1. shorted FeCAP made of (001)-oriented Pca21 HfO₂ and Hf(0001) electrodes, 8 cation planes thick, hcp Hf strained to fit the film, abrupt single-domain model, polarization counted from cubic fluorite, at the interface that the polarization points toward: r²SCAN+rVV10 (remark: not checked against measurements; the electrode is strained by up to 5.6%) areal density of contacts between oxygen in the film and hafnium in the electrode 12.7 per nm², minimum distance between O in the film and Hf in the electrode 2.11 Å, mean contact distance between the film's oxygen and the electrode's hafnium atoms 2.22 Å, surface density of atomic contacts between the film's hafnium and the electrode's hafnium 33.1 per nm², min. Hf–Hf contact length, film to electrode 2.99 Å, mean interfacial contact distance d(Hf–Hf) between film and electrode 3.47 Å